First-principles data

A Na atom occupying a Ca lattice site (NaCa) in SrCaGaSi (Amm2) (1 in 7) was studied in PET-OMAD-S (machine-learned potential), where its substitution energy equals 0.99 eV. A neutral Zn-on-Ru antisite (ZnRu) (next to 6 Ru, 6 Ti and 2 Zn) in Ti5Ru6Zn (Immm) (24-atom cell, from the pure elements) was studied in OFR2 (remark: doubtful: it includes the strain energy of another functional's geometry), where its defect formation energy equals 0.77 eV. Cd2ZnS3 (Cm) was studied in WC, where its computed band gap equals 1.13 eV. Within HSE06 hybrid DFT, the (010) surface of Ba2SeTe (Pmmn) (16.9 Å film) is found to have a computed band gap of 2.38 eV. Within r2SCAN meta-GGA, a P atom occupying a N lattice site (PN) (next to 2 Mg and 4 Zr) in MgZr3N4 (I4/mmm) (1 in 20) is found to have a density of states within about 0.4 eV of the Fermi level of 0.214 states/eV per atom. Within PET-OMAD-S (machine-learned potential), a (010)-oriented La2PtSn2 surface (C2/m) (4.6 Å film) is found to have a surface energy of 0.97 J/m². a (100)-oriented Ga3P2As surface (C2/m) (11.8 Å film) was studied in OFR2, where its electron affinity equals 3.89 eV. Within HISS, a (10-10)-oriented SrAu2Cu surface (R-3m) (10.2 Å film) (remark: doubtful: it includes the strain energy of another functional's geometry) is found to have a surface energy of 0.88 J/m². a (110)-oriented CaYPt2 surface (Fm-3m) (4.9 Å film) was studied in HSEsol (remark: doubtful: it includes the strain energy of another functional's geometry), where its surface energy equals 0.94 J/m². Within TM, a Mn atom occupying a Sb lattice site (MnSb) (6-fold site) in Sb4Te3 (R-3m) (1 in 28) (remark: doubtful: it includes the strain energy of another functional's geometry) is found to have a substitution energy of -0.17 eV. Br substituting for S in Cu2InAlSSe3 (P1) (1 in 4) was studied in HSE06 hybrid DFT, where its computed widest gap near the Fermi level equals 1.195 eV and its computed gap between filled and empty levels equals 0.000 eV. Within HSE06 hybrid DFT, SrGeF6 (R-3m) is found to have an energy of formation of -3.19 eV per atom.